DFT results

Task: estimate the r2SCAN result for an In atom (bonded to 5 O; to 4 O without the defect; 2.39 Å from the defect) at interstitial H (charge -1; as a hydroxyl; nearest metals Ga at 2.4 Å, In at 2.4 Å, Zn at 2.4 Å, In at 2.7 Å and Ga at 3.4 Å) in InGaZnO4 (amorphous, quench rate = 3 K/ps) (remark: such values missed their lab check, which had only other elements; a learned potential made the glass; metals trap two of the electrons, and in HSE06 such forms are almost never as stable as charge +1; includes a lasting rearrangement of the glass).
Answer: nuclear quadrupole interaction constant C_Q(¹¹⁵In) -154 MHz and ηQ 0.43